First-principles data

## TaW3Mo3Al (R3), on the lattice of TaNb3Mo3Al
HSE06 results
electronic DOS in a window of about ±0.2 eV centered on the Fermi energy: 0.711 states/eV per atom

## Cu2SnS3 (dicopper tin trisulfide) (Imm2), at 12 GPa
PBEsol results
electronic DOS in a window of about ±0.2 eV centered on the Fermi energy: 0.029 states/eV per atom

## Ta2Hf5 (I4/mmm)
r2SCAN+D3(BJ)-ATM results
electronic DOS in a window of about ±0.2 eV centered on the Fermi energy: 1.357 states/eV per atom

## Ta2Co3Cu (R-3m), +2.25% shear strain between [0001] and [1-100]
r2SCAN results
electronic DOS in a window of about ±0.2 eV centered on the Fermi energy: 0.902 states/eV per atom
strain energy per atom: 2.097 meV per atom
shear stress: 2.399 GPa

## Ta2PtTi3 (R-3m)
HSE06 results
electronic DOS in a window of about ±0.2 eV centered on the Fermi energy: 0.348 states/eV per atom

## Cu3Au-type HfIr3, +1.5% shear strain between [001] and [110]
PBEsol results
electronic DOS in a window of about ±0.2 eV centered on the Fermi energy: 0.693 states/eV per atom
average Fermi velocity: 5.042 10⁵ m/s
strain energy per atom: 2.440 meV per atom
shear stress: 3.431 GPa

## NbNiPt (C2/c), +4.5% biaxial strain in the (001) plane
AM05 results
electronic DOS in a window of about ±0.2 eV centered on the Fermi energy: 0.734 states/eV per atom

## TaRh2Al (P4/mmm)
WC results
electronic DOS in a window of about ±0.2 eV centered on the Fermi energy: 0.504 states/eV per atom
average Fermi velocity: 5.951 10⁵ m/s

## Sr2Ni3P4 (P-4m2)
LAK results
electronic DOS in a window of about ±0.2 eV centered on the Fermi energy: 0.503 states/eV per atom

## Sc4PdNi2Cu (R-3m), +4.5% shear strain between [0001] and [1-100]
r2SCAN+SOC results
electronic DOS in a window of about ±0.2 eV centered on the Fermi energy: 0.636 states/eV per atom
strain energy per atom: 5.092 meV per atom
shear stress: 2.150 GPa

## Cd2Pb2AsP2Sb (C2)
revTPSS results
electronic DOS in a window of about ±0.2 eV centered on the Fermi energy: 0.053 states/eV per atom

## MgCuZn2 (Cmmm), on the lattice of MgAgZn2
LDA results
electronic DOS in a window of about ±0.2 eV centered on the Fermi energy: 0.300 states/eV per atom
average Fermi velocity: 10.57 10⁵ m/s

## NbZrCN (R3m)
rSCAN results
electronic DOS in a window of about ±0.2 eV centered on the Fermi energy: 0.327 states/eV per atom
average Fermi velocity: 6.758 10⁵ m/s

## Ru2IrNi2Al5 (P4mm), +3% uniaxial strain along [100], other dimensions held
SCAN results
electronic DOS in a window of about ±0.2 eV centered on the Fermi energy: 0.396 states/eV per atom

## PtNiSi2 (P4mm)
PBEsol results
electronic DOS in a window of about ±0.2 eV centered on the Fermi energy: 0.262 states/eV per atom
average Fermi velocity: 5.649 10⁵ m/s
free-carrier plasma energy averaged over all directions: 4.707 eV
intraband plasma energy for polarisation parallel to the basal plane: 4.462 eV
ħω_p,c: 5.163 eV
orientationally averaged ρλ figure of merit: 16.86 10⁻¹⁶ Ω m²

## TaW3Mo4 (Pmmm)
WC results
electronic DOS in a window of about ±0.2 eV centered on the Fermi energy: 0.534 states/eV per atom

## CsWBr6 (cesium hexabromotungstate(V)) (R-3m), +4.5% biaxial strain in the (0001) plane
LDA results
electronic DOS in a window of about ±0.2 eV centered on the Fermi energy: 1.120 states/eV per atom
strain energy per atom: 18.36 meV per atom
half-trace of the in-plane stress tensor (compression negative): 1.824 GPa

## ScRuCo2C (P4/mmm), +2% biaxial strain in the (001) plane
TASK results
electronic DOS in a window of about ±0.2 eV centered on the Fermi energy: 0.378 states/eV per atom
degree of spin polarisation around EF: -17.99 %
largest local magnetic moment (spin contribution): 1.122 μB

## Y2PdSn3 (Cm)
vdW-DF3-opt1 results
electronic DOS in a window of about ±0.2 eV centered on the Fermi energy: 0.612 states/eV per atom

## YAu3B2 (P6/mmm), on the lattice of YIr3B2
r2SCAN-L results
electronic DOS in a window of about ±0.2 eV centered on the Fermi energy: 0.488 states/eV per atom

## Ba2Cd3AgGe4 (C222)
HSE06 results
remark: doubtful
electronic DOS in a window of about ±0.2 eV centered on the Fermi energy: 0.171 states/eV per atom

## AuBr3 (auric bromide) (R-3m)
vdW-DF3-opt2 results
electronic DOS in a window of about ±0.2 eV centered on the Fermi energy: 0.498 states/eV per atom
average Fermi velocity: 2.464 10⁵ m/s

## ordered Sn0.2Ge0.8 (Imma), +2.4% biaxial strain in the (100) plane, other dimensions held
HSE06 results
electronic DOS in a window of about ±0.2 eV centered on the Fermi energy: 0.027 states/eV per atom
strain energy per atom: 13.69 meV per atom
half-trace of the in-plane stress tensor (compression negative): 3.369 GPa

## HfNbMo2 (P4/mmm)
OFR2 results
electronic DOS in a window of about ±0.2 eV centered on the Fermi energy: 1.118 states/eV per atom
average Fermi velocity: 4.674 10⁵ m/s

## Bi2O2Te (bismuth oxytelluride) (I4/mmm), +1.6% biaxial strain in the (001) plane
TPSS results
electronic DOS in a window of about ±0.2 eV centered on the Fermi energy: 0.060 states/eV per atom
strain energy per atom: 5.183 meV per atom
half-trace of the in-plane stress tensor (compression negative): 2.571 GPa

## SrCaPt3Zn (R3m), at 10 GPa
HSE06 results
electronic DOS in a window of about ±0.2 eV centered on the Fermi energy: 0.210 states/eV per atom

## In2CuO4 (I4/mmm)
r2SCAN results
electronic DOS in a window of about ±0.2 eV centered on the Fermi energy: 0.195 states/eV per atom

## InB3Sb2As2 (Amm2)
HSE06 results
electronic DOS in a window of about ±0.2 eV centered on the Fermi energy: 0.134 states/eV per atom

## TiVPd2Si4 (P4/mmm)
TASK results
remark: doubtful: the cells may be in different spin or electronic states, so their differences needn't come from the stated change
electronic DOS in a window of about ±0.2 eV centered on the Fermi energy: 0.547 states/eV per atom

## T′-lanthanum copper oxide, -2% biaxial strain in the (001) plane
r2SCAN results
electronic DOS in a window of about ±0.2 eV centered on the Fermi energy: 0.100 states/eV per atom
strain energy per atom: 12.14 meV per atom
half-trace of the in-plane stress tensor (compression negative): -6.944 GPa

## W2SiGe (Pmmm), on the lattice of Ti2SiGe
vdW-DF-cx results
electronic DOS in a window of about ±0.2 eV centered on the Fermi energy: 0.788 states/eV per atom
average Fermi velocity: 5.148 10⁵ m/s

## InZn4Al2 (C2/m)
r2SCAN results
electronic DOS in a window of about ±0.2 eV centered on the Fermi energy: 0.301 states/eV per atom